Simulation summary

Calculations on NiCu5 in P4/mmm (-0.5% uniaxial strain along [100]) with PET-OMat-S (machine-learned potential) yield a strain energy per atom of 0.123 meV per atom and an axial stress under uniaxial loading (tensile positive) of -0.714 GPa. Calculations on Pb2ZrTiO6 in Imm2 (+1.5% shear strain between [001] and [010]) with SevenNet-l3i5+D3(BJ) (machine-learned potential) yield a strain energy per atom of 0.295 meV per atom and a shear stress of 0.552 GPa. Calculations on Ni$_{8}$GeSi$_{7}$ in Cm (-1.5% isotropic strain within the (001) plane) with MACE-MPA-0 (machine-learned potential) yield a strain energy per atom of 3.611 meV per atom and a mean in-plane normal stress in the tension-positive convention of -3.190 GPa. With SevenNet-l3i5 (machine-learned potential), we obtain for PdNiSi in P3m1 (+0.5% uniaxial strain along [1-100]) a strain energy per atom of 0.061 meV per atom and an axial stress under uniaxial loading (tensile positive) of 0.274 GPa. Calculations on ZrTiS$_{2}$Se$_{2}$ in P3m1 (-4.5% isotropic strain within the (0001) plane) with MACE-MPA-0+D3(BJ) (machine-learned potential) yield a strain energy per atom of 45.76 meV per atom and a mean in-plane normal stress in the tension-positive convention of -8.019 GPa. Calculations on WMo$_{3}$Se$_{4}$Te$_{4}$ in P-6m2 (+1% isotropic strain within the (0001) plane) with rev-vdW-DF2 yield a strain energy per atom of 2.368 meV per atom and a mean in-plane normal stress in the tension-positive convention of 1.717 GPa. Calculations on Hf$_{3}$TiO$_{8}$ in Immm (uniaxial [100] strain of +3%) with DFT (PBEsol) (remark: doubtful) yield a strain energy per atom of 12.00 meV per atom. Calculations on Ti$_{2}$NbVO$_{8}$ in Immm (-2.4% isotropic strain within the (010) plane) with PET-OMat-S (machine-learned potential) yield a strain energy per atom of 22.59 meV per atom and a mean in-plane normal stress in the tension-positive convention of -14.41 GPa.